compound	system	method	remark	result
(101) face of α-cristobalite SiO₂ carrying 4.9 NH₂ per nm²	etch step (*O)3Si(NH2) + HF(g) → (*O)2SiF(NH2) + *OH (HF breaking the Si-O back bond), 1.63 nm² cell	HSE06-D3(BJ)//r2SCAN+rVV10	r2SCAN+rVV10 missed its lab check on barriers; a higher saddle may lie on the way; the saddle covers only a later part of the step; the surface is metastable, as it has a lower form	E_a (from the adsorbed state) 1.52 eV; transition-state energy relative to the separated reactants 0.87 eV
amorphous LaAlO3	reaction Al-O + NH3 → Al-NH2 + H-O of one molecule with one Al-O bond, at the bond with the lowest transition state found	r2SCAN on r2SCAN+rVV10 geometries	barely checked against measurements; a learned potential made the glass; probably about 0.2 eV too low, to judge by coupled cluster on molecules; the search is unsure in glasses with a metal	energy barrier relative to the most stable pre-reaction complex at the bond 0.87 eV